Task: estimate the HSE06+D3(BJ) result for the indium aluminum gallium oxide In2AlGaO6 in Cm, #8 (remark: doubtful: it includes the strain energy of another functional's geometry).
Answer: energy of mixing from InGaO3 and InAlO3 in the Cmc21 structure 2.170 meV/atom